C$_{14}$H$_{15}$AlBCl$_4$NO$_2$ (P$\bar{1}$, triclinic) by r²SCAN+rVV10 -> volume 11 Å³/atom
ScPtAu2 (I-4m2) by r²SCAN -> volume 17 Å³/atom
ScPd2Si3 (C2/m) by r²SCAN -> permittivity at 633 nm (ε1) 2.6, permittivity at 633 nm (ε2) 19
La2Rh4Sn3Bi (P-4m2) by r²SCAN -> resistivity times mean free path along worst axis 52.5 ×10⁻¹⁶ Ω m²
ScAgZn$_{14}$ (Amm2, orthorhombic) by r²SCAN -> reflectance (450 nm) 76 %, reflectance (550 nm) 74 %, reflectance (633 nm) 73 %, reflectance (650 nm) 73 %
CrNiSb$_2$ (P$\bar{3}$m1, trigonal) by r²SCAN -> unscreened plasma energy of free electrons 3.70 eV, least unscreened plasma energy over polarisations 2.79 eV, lowest plasmon 16.57 eV, plasmonic quality −ε1/ε2 at 633 nm 0.09, sunlight absorbed by an opaque piece 43 %, daylight through a 10 nm film 27 %
Te$_6$O$_{11}$Cl$_2$ (Cmcm, orthorhombic) by r²SCAN+rVV10 shifted to the HSE06 gap -> onset of direct absorption at 1 per μm 4.26 eV, calculated onset above band gap 0.12 eV, onset of direct absorption at 10 per μm 4.37 eV, direct absorption at 589 nm 0.00 per μm, efficiency of an ideal solar cell 0.5 μm thick by direct absorption 0.0 %
Ta$_3$W$_5$ (P4/mmm, tetragonal) by r²SCAN -> interband ε2 (0.5 eV) 56, interband ε2 (0.75 eV) 39, interband ε2 (1 eV) 25, interband ε2 (1.25 eV) 26, interband ε2 (1.5 eV) 27, interband ε2 (2 eV) 23
ZrTiZnAl (P4mm, tetragonal) by r²SCAN -> unscreened plasma energy of free electrons 3.83 eV, least unscreened plasma energy over polarisations 2.54 eV, lowest plasmon 15.94 eV, plasmonic quality −ε1/ε2 at 633 nm 0.04, sunlight absorbed by an opaque piece 42 %, daylight through a 10 nm film 26 %
Na2CuNiF6 (P21/c) by r²SCAN+U -> energy above hull 10 meV/atom, density 4.09 g/cm³
RbTl2InCl4 (P2/m) by r²SCAN+rVV10 -> band centre from the valence band top (filled shells, In 5s) -2.48 eV, electrons per atom (filled shells, In 5p) 0.8, electrons per atom (filled shells, Cl 3p) 5.5, band centre from the valence band top (filled shells, Cl 3p) -2.75 eV
CsI3 (Pnma) by r²SCAN+rVV10 -> electron mass (along a) 2.0 m_e, electron mass (along c) 2.6 m_e, electron mass (along b) 7.4 m_e